DFT results

Ba2AuP, (110) film, about 8 Å thick (on the ordered crystal's own axes) by hybrid DFT (HSE06) => calculated E_gap 0.64 eV
orthorhombic CsUAgSe₃ in Cmcm, #63 by DFT-LDA => calculated E_gap 0.00 eV
Ga4AlAs4Sb in R3m, (11-20) surface, 4.1 Å film by hybrid DFT (HSE06) => calculated E_gap 2.16 eV
tetragonal YBiO₂I₂ in P4mm, #99, ultrathin sheet, 1 ML by rVV10 => calculated E_gap 1.75 eV
rhombohedral RbScTe₂ in R3̄m, #166, (112̄0) surface plane, 10.6 Å thick by HISS => calculated E_gap 2.11 eV
orthorhombic ordered Sn₀.₅Ge₀.₅Te in Fdd2, #43, (100) surface plane, 19.4 Å thick by DFT (PBEsol) => calculated E_gap 0.15 eV
Y6Al2O in Fm-3m, (111) surface, 21.8 Å film by DFT (r2SCAN) => calculated E_gap 0.00 eV
SmB2C2 in P4/mbm by HISS => calculated E_gap 0.00 eV
orthorhombic Au₆Sn₂Bi₃Sb in Amm2, #38 by hybrid DFT (HSE06) => calculated E_gap 0.00 eV
orthorhombic SrPb₄Se₅ in Immm, #71, (010) surface plane, 9.2 Å thick by hybrid DFT (HSE06) => calculated E_gap 1.64 eV
MnAl2Ge in Cmcm by hybrid DFT (HSE06) => calculated E_gap 0.00 eV
IrCu, (110) thin film, ~8 Å thick ({110} of the parent tetragonal lattice), outermost Cu replaced by Ni by hybrid DFT (HSE06) => calculated E_gap 0.00 eV